DFT results

According to transition-state theory on r2SCAN+rVV10, the reaction O-H* + Ru(EtCp)2 → O-Ru(EtCp)* + EtCpH (Ru(EtCp)2 = bis(ethylcyclopentadienyl)ruthenium) at a full inhibitor layer of butyl(dimethylamino)dimethylsilane (bound by SiMe2(nBu)(NMe2) + H* → SiC6H15* + C2H7N; 2.1 per nm²) on OH-terminated amorphous SiO2 (4.1 OH nm⁻²) (10 Pa gas pressure, 1.45 nm² cell) (remark: not checked against measurements; one patch of a glass that a learned potential made; the separated products may be too high; the slab has a lower form; with estimated vibrations) has an Arrhenius activation energy for desorption of the gaseous product at 250 °C of 0.82 eV, a log10(A_des / s⁻¹) for the gaseous product at 250 °C of 17.7 and a log10 of the rate coefficient for desorption of the gaseous product in s⁻¹ at 250 °C of 9.8.